Computed values

1. hydroxylated (-111) face of monoclinic-phase HfO₂ bearing 2.3 terminal and 2.3 bridging OH groups per square nanometer, surface O atom (bonded to H and Hf, and to Zr of the adsorbate; level with the adsorbate-free surface's top heavy atom) beside intact adsorbed Zr(NMe2)4, 0.76 nm⁻² coverage: r2SCAN on r2SCAN+rVV10 geometries (remark: at best metastable, as a reacted form is lower) initial-state Bader charge of O (no core hole) -1.30 e, Bader charge of O with the core hole (hole charge included) -0.82 e